rigid-ion Morse (force field) predicts that LiNbO3-type ZnGeO3 (space group R3c) (+2% uniaxial strain along [11-20]) has a V/N of 9.5 Å³ per atom.
BEEF-vdW predicts that CaPAs (space group P21/m) has a V/N of 22.6 Å³ per atom.
HISS gives silver tetracyanoborate (AgBC<sub>4</sub>N<sub>4</sub>) (space group P-43m) (-3% uniaxial deformation along [001], cell otherwise fixed) a computed band-gap energy of 6.57 eV.
DFT (LDA) gives TiPt3 (space group I4/mmm) a density of states N(E) averaged over approximately E<sub>F</sub> ± 0.2 eV of 0.605 states/eV per atom and a Fermi-surface average of v<sub>F</sub> of 3.294 10⁵ m/s.